crystal	system	method	net charge of the adsorbed species by Bader partitioning [e]	work function change upon adsorption [eV]
thiophene adsorbed on bare TiN(100)	associative (non-dissociative) adsorption at 0.86 nm⁻²	r2SCAN+rVV10	-1.03	0.50